DFT results

Heusler Co2NbAl [#225] by r²SCAN → volume-specific absorption cross-section σ_abs/V of a small sphere in H₂O (400–700 nm) 4.8 μm²/μm³, volume-specific absorption cross-section σ_abs/V of a small sphere in H₂O (700–1350 nm) 3.0 μm²/μm³
SnRuSe [#14] by r²SCAN → volume-specific absorption cross-section σ_abs/V of a small sphere in H₂O (400–700 nm) 9.7 μm²/μm³, volume-specific absorption cross-section σ_abs/V of a small sphere in H₂O (700–1350 nm) 6.9 μm²/μm³
Cu2HgSnTeSe3 [#8] by r2SCAN+rVV10 → volume-specific absorption cross-section σ_abs/V of a small sphere in H₂O (400–700 nm) 10 μm²/μm³, volume-specific absorption cross-section σ_abs/V of a small sphere in H₂O (700–1350 nm) 4.7 μm²/μm³
HfAu2Zn [#225] by r²SCAN → volume-specific absorption cross-section σ_abs/V of a small sphere in H₂O (400–700 nm) 20 μm²/μm³, volume-specific absorption cross-section σ_abs/V of a small sphere in H₂O (700–1350 nm) 5.6 μm²/μm³
Y12Cu6In [#204] by r²SCAN → volume-specific absorption cross-section σ_abs/V of a small sphere in H₂O (400–700 nm) 23 μm²/μm³, volume-specific absorption cross-section σ_abs/V of a small sphere in H₂O (700–1350 nm) 5.4 μm²/μm³
SrAu2Sb2 [P21/m] by r2SCAN+rVV10 → volume-specific absorption cross-section σ_abs/V of a small sphere in H₂O (400–700 nm) 14 μm²/μm³, volume-specific absorption cross-section σ_abs/V of a small sphere in H₂O (700–1350 nm) 6.9 μm²/μm³
PtSbAs [#14] by r²SCAN → volume-specific absorption cross-section σ_abs/V of a small sphere in H₂O (400–700 nm) 7.8 μm²/μm³, volume-specific absorption cross-section σ_abs/V of a small sphere in H₂O (700–1350 nm) 2.1 μm²/μm³
Pd2RhSi [Fmmm] by r²SCAN → volume-specific absorption cross-section σ_abs/V of a small sphere in H₂O (400–700 nm) 14 μm²/μm³, volume-specific absorption cross-section σ_abs/V of a small sphere in H₂O (700–1350 nm) 4.1 μm²/μm³